{"formula": "Ta2C (tantalum hemicarbide)", "sg": "P-3m1, No. 164", "case": "boron interstitial migration", "xc": "RPBE on rescaled r²SCAN geometries", "remark": "not checked against measurements; a lower path may have been missed", "3D migration energy barrier Em without zero-point correction [eV]": 3.64, "activation energy for three-dimensional migration including r2SCAN zero-point energy [eV]": 3.60}